DFT results

compound; symmetry; case; method; remark; result
amorphous SiO2 with 4.1×10¹⁴ OH/cm²; -; "reaction [C4H9O3P]H* + Ru(EtCp)2 → [C4H9O3P]Ru(EtCp)* + EtCpH (Ru(EtCp)2 = bis(ethylcyclopentadienyl)ruthenium) at a full inhibitor layer of butylphosphonic acid (bound by BuPO3H2 + OH* → PC4H10O3* + H2O; 3.4 per nm²), A = 1.45 nm² per cell"; optB88-vdW//r²SCAN+rVV10; "not checked against measurements; from a constrained structure, not a true saddle; one patch of a glass that a learned potential made; the slab has a lower form"; "transition-state energy referenced to the reactants at infinite separation 1.68 eV; activation energy from the adsorbed state 2.84 eV"
surface dissociation step CH3CCH3* + * → CH3CCH2* + H* on Ni/Si-terminated NiSi(111); -; -; harmonic transition-state theory on RPBE//rev-vdW-DF2; -; "log10 of the forward rate coefficient in s⁻¹ at 200 °C 6.4; log10 of the forward rate coefficient in s⁻¹ at 300 °C 7.7; log10 of the forward rate coefficient in s⁻¹ at 400 °C 8.6; log10 of the reverse rate constant in s⁻¹ at 300 °C, per site at unit coverages -1.1"
β-Si3N4; P63/m; interstitial Mn; HSE06; "a lower state may be missing; this method missed its lab check"; q_max (stable charge states) 2 e
wurtzite InN; P63mc; Ni on In's site, with the pure elements as reservoirs; r²SCAN with HSE06 band edges; "an unsure finite-size correction; not checked against measurements"; "defect formation energy E^f for a mid-gap Fermi level 2.14 eV; most stable charge state with the Fermi level at midgap 0.00 e"